r²SCAN run on YNiIn (P-62m) finished: formation energy = -0.57 eV/atom
GGA-PBEsol run on SrZn4Si3 (P4/mmm), neutral Zn interstitial, 32-atom cell, from the pure elements finished: formation energy = 1.34 eV
PET-OMAD-S (machine-learned potential) run on Cd2Zn3STe4 (R3m) finished: formation energy = -0.40 eV/atom
HSE run on La6GeBi2Te3 (C2/m), neutral bismuth self-interstitial (Bi_i), pure-element reservoirs, 36-atom supercell (remark: doubtful: it includes the strain energy of another functional's geometry) finished: formation energy = 1.85 eV
mBEEF run on MgYAuCu (F-43m), (110) slab, 9.5 Å slab (remark: doubtful: it includes the strain energy of another functional's geometry) finished: surface energy = 1.03 J/m2
HSE run on CsCuF3 (P4/mbm), (100) surface, 6.4 Å film finished: largest spin moment on one atom = 0.819 μB
HSE run on Zr2MnRh (P4/mmm), (110) slab, 9.0 Å slab (remark: doubtful) finished: work function = 3.93 eV
GGA-PBEsol run on CdHg6SeTe2S4 (Cm) finished: transverse speed of sound in a polycrystal = 1.373 km/s, elastic Debye temperature = 151.7 K
r²SCAN run on HfZr4TiN6 (Pm) finished: density of states within about 0.4 eV of the Fermi level = 0.342 states/eV per atom
r²SCAN+D3(BJ) run on Cd2Hg2Zn3Te7 (Cm), arsenic incorporated on the tellurium sublattice (AsTe) (site 2 of 7), sublattice concentration 1/21 (remark: doubtful: it includes the strain energy of another functional's geometry) finished: substitution energy = 1.18 eV
HSE run on Y2Ni3Cu (P6_3/mmc), neutral copper antisite on the yttrium site (CuY), pure-element reservoirs, 36-atom supercell (remark: doubtful: it includes the strain energy of another functional's geometry) finished: formation energy = -0.04 eV
HSE run on ordered GaP0.5Sb0.5 (I-42d), (110) slab, 16.3 Å slab finished: mean distance to the nearest neighbour = 2.432 Å, distance between the film's outermost nuclei = 15.01 Å, shortest distance between two atoms = 2.313 Å
GGA-PBEsol run on MnZn3Te4 (P-42m) finished: lattice constant a = 6.103 Å, lattice constant c = 6.079 Å
GGA-PBEsol run on uranium trisilicide (USi3) (Pm-3m), strontium incorporated on the uranium sublattice (SrU), sublattice concentration 1/8 (remark: doubtful) finished: substitution energy = 2.49 eV
GGA-PBEsol run on Cs2SCl4Br2 (I4/mmm), (101) surface, 11.9 Å film finished: ionization energy = 6.09 eV
r²SCAN+rVV10 run on PtSeTe (P-3m1) finished: density of states within about 0.4 eV of the Fermi level = 0.326 states/eV per atom